{"formula": "O13P3V3Zn", "sg": "P21, No. 4", "xc": "r2SCAN+U", "crystal density [g/cm³]": 3.58, "energy relative to the most stable decomposition products [meV atom⁻¹]": 68}
{"formula": "copper zinc germanide (Cu6ZnGe)", "sg": "Pmm2, No. 25", "xc": "DFT (r2SCAN)", "bulk modulus K [GPa]": 147}